DFT results

crystal & symmetry & functional & result \\
\hline
CaHf$_2$TiN$_4$ & Imma & r²SCAN & shortest Hf–N bond length 2.19 Å; shortest Ti–N bond length 2.27 Å; shortest Ca–N bond length 2.33 Å \\
TaGeSi & P3212 & r²SCAN & shortest Ge–Si bond length 2.60 Å; shortest Ta–Si bond length 2.64 Å \\
NiSiAsP$_2$ & Cm & r²SCAN & distance between nearest phosphorus atoms 2.25 Å; shortest Ni–Si bond length 2.27 Å; shortest As–P bond length 2.35 Å \\
YSc$_2$Si$_4$ & Immm & r²SCAN & distance between nearest silicon atoms 2.33 Å; shortest Sc–Si bond length 2.74 Å; shortest Y–Si bond length 3.00 Å \\
KCuPO$_4$ & P2$_1$ & r²SCAN+U & shortest P–O bond length 1.51 Å; shortest Cu–O bond length 1.91 Å; shortest K–O bond length 2.66 Å \\
NaAgTcF$_6$ & P$\bar{3}$1c & r²SCAN & shortest Tc–F bond length 1.95 Å; shortest Na–F bond length 2.29 Å; shortest Ag–F bond length 2.45 Å \\
CrTa$_2$O$_5$N & C2/m & r²SCAN+U & shortest Ta–N bond length 1.92 Å; shortest Ta–O bond length 1.97 Å; shortest Cr–O bond length 2.00 Å; shortest Cr–N bond length 2.02 Å \\
Ba$_2$InTe$_4$ & P$\bar{1}$ & r²SCAN+rVV10 & shortest In–Te bond length 2.73 Å; distance between nearest tellurium atoms 2.79 Å; shortest Ba–Te bond length 3.44 Å \\
BaSr$_3$Pt$_2$ & C2/m & r²SCAN+rVV10 & shortest Sr–Pt bond length 2.97 Å; shortest Ba–Pt bond length 3.05 Å \\
Sc$_2$Cu$_3$Ga$_5$ & Cmc2$_1$ & r²SCAN & shortest Cu–Ga bond length 2.40 Å; shortest Sc–Cu bond length 2.74 Å; shortest Sc–Ga bond length 2.83 Å \\
Ra$_2$NpAmO$_6$ & P$\bar{1}$ & r²SCAN+U & shortest Np–O bond length 2.13 Å; shortest Am–O bond length 2.25 Å; shortest Ra–O bond length 2.85 Å \\
C$_{11}$H$_{11}$NO$_2$ & P2$_1$ & r²SCAN+rVV10 & shortest H–N bond length 1.02 Å; shortest C–H bond length 1.08 Å; shortest C–O bond length 1.21 Å; distance between nearest carbon atoms 1.39 Å \\
Y$_2$CuIn$_3$ & P3m1 & r²SCAN & shortest Cu–In bond length 2.75 Å; distance between nearest indium atoms 2.85 Å; shortest Y–Cu bond length 3.00 Å; shortest Y–In bond length 3.13 Å \\
Y$_2$Fe$_3$Ni & R$\bar{3}$m & r²SCAN & distance between nearest iron atoms 2.58 Å; shortest Fe–Ni bond length 2.61 Å; shortest Y–Ni bond length 3.02 Å \\
LiGeF$_3$ & R$\bar{3}$ & r²SCAN+rVV10 & shortest Ge–F bond length 1.86 Å; shortest Li–F bond length 1.99 Å \\
Pd$_3$Ag & Cmmm & r²SCAN & distance between nearest silver atoms 2.77 Å; distance between nearest palladium atoms 2.77 Å \\